Calculated properties

compound	system	method	remark	total ionisation cross section σ$_{ion}$ for 10 eV electrons [Å²]	total ionisation cross section σ$_{ion}$ for 12 eV electrons [Å²]	total ionisation cross section σ$_{ion}$ for 15 eV electrons [Å²]	total ionisation cross section σ$_{ion}$ for 20 eV electrons [Å²]	total ionisation cross section σ$_{ion}$ for 30 eV electrons [Å²]	total ionisation cross section σ$_{ion}$ for 50 eV electrons [Å²]
gaseous SnCl2(OH)	name: dichloro(hydroxo)tin	binary-encounter-Bethe (BEB) theory on G0W0 levels//ωB97X-D3(BJ)	not checked against measurements	0.0231	0.201	1.85	4.85	8.81	11.9